First-principles data

Ge3SSeTe in Imm2, orthorhombic by DFT (r2SCAN) -> formation energy -0.09 eV/atom
YSeS in #59, SL with (m, n) = (2, 2) by DFT (r2SCAN) -> formation energy -1.90 eV/atom
Ir2Si in Pnma by DFT (PBEsol) -> formation energy -0.49 eV/atom
Zr$_2$Pd$_4$ZnGa intermetallic in #164, SL with (m, n) = (1, 1) by DFT (r2SCAN) -> formation energy -0.74 eV/atom
V3Cr3Au2 in R32, 1 + 1 superlattice by WC (remark: doubtful: it includes the strain energy of another functional's geometry) -> formation energy 0.11 eV/atom
Hf3Zr3Ru4Ir2 in P4/mmm, 1 + 1 superlattice by WC (remark: doubtful: it includes the strain energy of another functional's geometry) -> formation energy -0.74 eV/atom
Ni4SnBiSb2 in Pmm2, 1 + 1 superlattice by PET-OMat-S (machine-learned potential) -> formation energy -0.08 eV/atom
TiCdMg$_2$ intermetallic in #123 by hybrid DFT (HSE06) -> formation energy 0.09 eV/atom
lead tin selenide Pb$_5$SnSe$_6$ in #123 by DFT (PBEsol) -> formation energy -0.52 eV/atom
ordered CaPb$_2$Te$_{1.5}$Se$_{1.5}$ in #47, SL with (m, n) = (1, 1) by hybrid DFT (HSE06) -> formation energy -0.98 eV/atom
Ti3Sn in Pm-3m by MACE-MPA-0 (machine-learned potential) -> formation energy -0.28 eV/atom
CsKCAs$_2$ in #8, SL with (m, n) = (3, 3) by r2SCAN+D3(BJ) -> formation energy -0.11 eV/atom
NbAlCo$_4$ intermetallic in #216, SL with (m, n) = (1, 1) by DFT (PBEsol) -> formation energy -0.28 eV/atom
Hf$_3$Zr$_3$PtPd intermetallic in #148, SL with (m, n) = (2, 2) by DFT (r2SCAN) -> formation energy -0.44 eV/atom
Sc$_2$CoNiZn$_2$ intermetallic in #51, SL with (m, n) = (2, 2) by DFT (r2SCAN) -> formation energy -0.34 eV/atom
MgPt$_2$In intermetallic in #123 by DFT (LDA) (remark: doubtful: it includes the strain energy of another functional's geometry) -> formation energy -0.68 eV/atom
VNi3 in Pmmn by TM (remark: doubtful: it includes the strain energy of another functional's geometry) -> formation energy -0.24 eV/atom
ordered Ba$_{0.5}$Ca$_{0.5}$Se$_{0.25}$S$_{0.25}$Te$_{0.5}$ in #6, SL with (m, n) = (1, 1) by PET-OMAD-S (machine-learned potential) -> formation energy -1.86 eV/atom
Mo6AlPt in P-4m2, 2 + 2 superlattice by LAK (remark: doubtful: it includes the strain energy of another functional's geometry) -> formation energy -0.15 eV/atom
Ni$_2$AsSe$_2$, two-dimensional structure by vdW-DF (remark: doubtful: it includes the strain energy of another functional's geometry) -> formation energy -0.05 eV/atom
Al$_3$Ga$_3$N$_3$P$_2$As in #1, SL with (m, n) = (2, 2) by hybrid DFT (HSE06) (remark: doubtful: it includes the strain energy of another functional's geometry) -> formation energy -0.57 eV/atom
zinc gallium oxide Zn$_2$Ga$_2$O$_5$ in #160 by MACE-MPA-0 (machine-learned potential) -> formation energy -1.77 eV/atom
Pt$_2$Pd$_2$Fe$_3$Co$_3$ intermetallic in #31, SL with (m, n) = (2, 2) by hybrid DFT (HSE06) (remark: doubtful: it includes the strain energy of another functional's geometry) -> formation energy -0.25 eV/atom
yttrium lutetium tantalum nitride YLuTa$_2$N$_4$ in #164, SL with (m, n) = (3, 3) by DFT (PBEsol) -> formation energy -1.69 eV/atom